First-principles data

At the DD-PBE0 level, oxygen interstitial (O_i) in low-density amorphous InGaZnO4, density 4.75 g/cc (site forming a peroxide O–O dimer in charge state 0, first O bound to In (2.17 Å) and In (2.25 Å), second to Zn (2.09 Å) and In (2.16 Å)) (remark: a learned potential made the glass; not checked against measurements, and a related check on crystals missed; a single hole may be bound too weakly; one site in one model; includes a lasting rearrangement of the glass) shows an effective Hubbard correlation energy U of the defect of -1.16 eV.